Calculated properties

Formula & System & Method & Remark & Ir 4f7/2 binding energy (referenced to the Fermi level, calibrated to one measured line) [eV] & ΔE$_B$(Ir 4f7/2) relative to the substrate line [eV] & Ir 4f7/2 XPS shift due to initial-state effects, measured from the substrate's own peak [eV] & Final-state component of the Ir 4f7/2 CLS (referenced to the substrate line) [eV] \\
\hline
Ir(111) (clean surface) & surface Ir atom (bonded to 9 Ir, and to Cl and W of the adsorbate; 0.1 Å above the adsorbate-free surface's top heavy atom) beside intact adsorbed WOCl4, adsorbed at a surface density of 0.98 × 10¹⁴ per cm² & r2SCAN ΔSCF on r2SCAN+rVV10 geometries & its lab check passed, but had no case like this; partly dissociated, with a bond stretched by over 18%; at best metastable, as a reacted form is lower & 60.58 & -0.22 & -0.27 & 0.05 \\